ordered Mg₀.₅Zn₀.₅O(112̄0) slab (P3m1), 4.9-Å-thick slab
functional: GGA-PBE
ionization potential: 5.69 eV

C (Fd-3m), (110) surface, 8.8 Å film, hydrogen-capped
functional: GGA-PBEsol
ionization potential: 3.12 eV